{"formula": "hydroxylated m-HfO2(001) (7.6 μ-OH per nm²)", "case": "band of the rock of CH3 bonded to Si (the 3rd highest in wavenumber of 3 such; one mode per cell) at the reacting site after the step O-H* + SiMe3(NMe2) → O-SiMe3* + HNMe2, lateral cell size 1.1 nm²", "xc": "rev-vdW-DF2", "remark": "not checked against measurements; the product may have lower forms", "I_IR per cell (E ⊥ surface) [km/mol]": 0.1}
{"formula": "α-cristobalite SiO2(101) slab bearing 4.9 single silanols (≡Si-OH) per square nanometer of surface", "case": "band of the Si-O stretch of OH bonded to Si (2 modes per cell) at the reacting site after the step Al-O-H* + Hf(NMe2)4 → Al-O-Hf(NMe2)3* + HNMe2 (earlier: AlMe3 monomer binds at O-H and loses Me as CH4, then H2O replaces the grafted group's Me with OH, releasing CH4 (twice)), lateral cell size 1.6 nm²", "xc": "r2SCAN+rVV10", "remark": "not checked against measurements; the product may have lower forms", "I_IR per cell (E ⊥ surface) [km/mol]": 90}
{"formula": "adsorbate-free Ge(001)-(2x1)", "case": "band of the bend of GeH bonded to three Ge (2 modes per cell) at the reacting site after the step SiH3CH3(g) → SiH2CH3* + H* (at the two atoms of one dimer (bare Ge and bare Ge)), lateral cell size 2.6 nm²", "xc": "DFT (PBEsol)", "remark": "not checked against measurements; the product may have lower forms; rough, from few k-points", "sum of the two in-plane components of the infrared intensity per cell [km/mol]": 970}
{"formula": "hydroxylated h-La2O3(0001) (10.0 OH nm⁻²)", "case": "band of the symmetric Hf-O stretch of O bonded to Hf and three La (mixed with the La-O stretch of O bonded to Hf and three La; one mode per cell) at the reacting site after the step O-H* + O-HfCl3* → (O)2HfCl2* + HCl (earlier: HfCl4 binds at O-H and loses Cl as HCl), lateral cell size 1.2 nm²", "xc": "DFT (PBEsol)", "remark": "not checked against measurements; one of several forms of this termination; the product may have lower forms; rough, from few k-points", "sum of the two in-plane components of the infrared intensity per cell [km/mol]": 220}
{"formula": "Si0.5Ge0.5(100) with OH on the Si atom and H on the Ge atom of every dimer, alternating sides along the row", "case": "band of the C-H stretch of CH3 bonded to N (one mode per cell) at the reacting site after the step O-H* + Hf(NMe2)4 → O-Hf(NMe2)3* + HNMe2, lateral cell size 1.2 nm²", "xc": "rev-vdW-DF2", "remark": "not checked against measurements; one random arrangement of the alloy; the product may have lower forms", "I_IR per cell (E ⊥ surface) [km/mol]": 0.4}
{"formula": "amorphous InGaZnO4 with 6.9 OH/nm²", "case": "band of the bend of OH bonded to Ga and In (mixed with the bend of OH bonded to two Zn; the lower in wavenumber of 2 such; one mode per cell) at the reacting site before the step O-SiH3* + H2O → O-SiH2(OH)* + H2 (earlier: SiH3(NiPr2) binds at O-H and loses NiPr2 as HNiPr2), lateral cell size 1.2 nm²", "xc": "rev-vdW-DF2", "remark": "not checked against measurements; one small patch, and a learned potential made the glass", "I_IR per cell (E ⊥ surface) [km/mol]": 2.4}
{"formula": "pristine Co(0001)", "case": "band of the umbrella of CH3 bonded to C (one mode per cell) at the reacting site after the step EtSH → SEt* + H* (EtSH dissociates at a bond to H), lateral cell size 0.8 nm²", "xc": "r2SCAN+rVV10", "remark": "not checked against measurements; the product may have lower forms", "I_IR per cell (E ⊥ surface) [km/mol]": 0.5}
{"formula": "Si0.25Ge0.75(001)(2×1) with chemisorbed H on all spectator sites", "case": "band of the antisymmetric Si-B stretch of BH2 bonded to two Si (mixed with the motion of the slab's own bonds; one mode per cell) at the reacting site after the step B2H6(g) → BH3* + BH3(g) (at the two atoms of one dimer (bare Si and bare Si)), lateral cell size 2.5 nm²", "xc": "rev-vdW-DF2", "remark": "not checked against measurements; the product may have lower forms", "I_IR per cell (E ⊥ surface) [km/mol]": 0.0}
{"formula": "bare Au(111)", "case": "band of the rock of CH3 bonded to N (the 3rd highest in wavenumber of 4 such; one mode per cell) at the reacting site after the step SiMe3(NMe2) → SiMe3* + NMe2*, 1.2 nm² cell", "xc": "r2SCAN+rVV10", "remark": "not checked against measurements; the real surface's full reconstruction is left out; the product may have lower forms", "I_IR per cell (E ⊥ surface) [km/mol]": 0.0}
{"formula": "pristine Mo(110)", "case": "band of the wag of CH2 bonded to C and Ru (the higher in wavenumber of 2 such; one mode per cell) at the reacting site after the step Ru(dmbd)(CO)3 → Ru(dmbd)(CO)2* + CO* (dmbd = 2,3-dimethylbutadiene), lateral cell size 1.1 nm²", "xc": "DFT (PBEsol)", "remark": "not checked against measurements; the product may have lower forms", "I_IR per cell (E ⊥ surface) [km/mol]": 0.2}
{"formula": "Si(100)-(2×1), with one NH2 and one H on each dimer, and every NH2 on the same side of the row", "case": "band of the Si-H stretch of SiH bonded to three Si (one mode per cell) at the reacting site before the step N-H* + Hf(NEtMe)4 → N-Hf(NEtMe)3* + HNEtMe, 1.2 nm² cell", "xc": "DFT (PBEsol)", "remark": "not checked against measurements", "I_IR per cell (E ⊥ surface) [km/mol]": 18}
{"formula": "pristine Ru(0001)", "case": "band of the up-and-down vibration of H bonded to three Ru (one mode per cell) at the reacting site before the step Br* + H* → HBr (earlier: HBr dissociates at a bond to H), lateral cell size 1.0 nm²", "xc": "rev-vdW-DF2", "remark": "not checked against measurements", "I_IR per cell (E ⊥ surface) [km/mol]": 0.2}
{"formula": "pristine Ir(111)", "case": "band of the Hf-N stretch of N bonded to two C and Hf (mixed with the rock of CH3 bonded to N; one mode per cell) at the reacting site after the step Hf(NMe2)4 → Hf(NMe2)3* + NMe2*, lateral cell size 1.0 nm²", "xc": "rev-vdW-DF2", "remark": "not checked against measurements; the product may have lower forms", "I_IR per cell (E ⊥ surface) [km/mol]": 5.7}
{"formula": "hydroxylated α-Al2O3(0001), with 15.3 bridging OH per nm²", "case": "band of the rock of CH3 bonded to Al (the higher in wavenumber of 2 such; 2 modes per cell) at the reacting site after the step O-SiMe3* + AlMe3 → O-AlMe2* + SiMe4 (earlier: SiMe3(NMe2) binds at O-H and loses NMe2 as HNMe2), 1.4 nm² cell", "xc": "DFT (PBEsol)", "remark": "not checked against measurements; the product may have lower forms", "I_IR per cell (E ⊥ surface) [km/mol]": 18}
{"formula": "pristine Rh(111)", "case": "band of the symmetric Rh-C stretch of CH3 bonded to two Rh (one mode per cell) at the reacting site after the step OMe* → O* + CH3* (earlier: OMe is adsorbed alone), lateral cell size 1.0 nm²", "xc": "DFT (PBEsol)", "remark": "not checked against measurements; the product may have lower forms", "I_IR per cell (E ⊥ surface) [km/mol]": 0.2}
{"formula": "β-Si3N4(0001) with 6.0 NH2/nm² and 6.0 NH/nm²", "case": "band of the scissor of NH2 bonded to Si (one mode per cell) at the reacting site before the step N-H* + SiCl4 → N-SiCl3* + HCl, lateral cell size 1.5 nm²", "xc": "DFT (PBEsol)", "remark": "not checked against measurements", "I_IR per cell (E ⊥ surface) [km/mol]": 29}
{"formula": "pristine Ta(110)", "case": "band of the bend of CH bonded to two C and Ru (mixed with the C-C stretch of CH bonded to two C and Ru; the highest in wavenumber of 6 such; 2 modes per cell) at the reacting site after the step RuCp2 → Ru(C5H5)* + C5H5*, lateral cell size 1.2 nm²", "xc": "DFT (PBEsol)", "remark": "not checked against measurements; the product may have lower forms", "I_IR per cell (E ⊥ surface) [km/mol]": 0.1}
{"formula": "AlN(10-10) slab with a single H adsorbed on every top-layer N and a single NH2 on every top-layer Al", "case": "band of the Al-N stretch of NH2 bonded to Al (4 modes per cell) at the reacting site after the step N-H* + N-Hf(NH2)3* → (N)2Hf(NH2)2* + NH3 (earlier: HfCl4 binds at N-H and loses Cl as HCl, then NH3 replaces the grafted group's Cl with NH2, releasing HCl (three times)), lateral cell size 0.9 nm²", "xc": "DFT (PBEsol)", "remark": "not checked against measurements; the product may have lower forms", "I_IR per cell (E ⊥ surface) [km/mol]": 53}